Calculated properties

[r2SCAN] GeSiO4 (P21/c), (010) surface, 8.7 Å film: surface energy = 1.22 J/m²
[rigid-ion Morse (force field)] anatase-type ZrO2 (I41/amd), (001) surface, 13.3 Å film: surface energy = 1.69 J/m² [experiment: ZrO2 (monoclinic, P21/c): mean surface energy 1.9 J/m² (surface enthalpy, derived from experimental data)]
[MACE-MPA-0 (machine-learned potential)] BaBiClO2 (Cmcm), (1 0 0) surface plane, 5.8 Å film: surface energy = 0.63 J/m²
[PBE] CdSe2Zn (R3m), (11-20) surface plane, 4.2 Å film: surface energy = 0.20 J/m²
[PBEsol] CaF2-type CoSi2, (1 1 1) surface plane, 18.4 Å film: surface energy = 1.74 J/m²
[PBEsol] GeTe (Pnma), (0 0 1) surface plane, 8.5 Å film (remark: doubtful: it includes the strain energy of another functional's geometry): surface energy = 0.30 J/m²
[MS2] As2GaIn3P2 (Cm), (0 1 0) surface plane, 10.4 Å film (remark: doubtful: it includes the strain energy of another functional's geometry): surface energy = 0.64 J/m²
[PBE] Al2PSb (R3m), (11-20) surface plane, 4.1 Å film: surface energy = 0.45 J/m²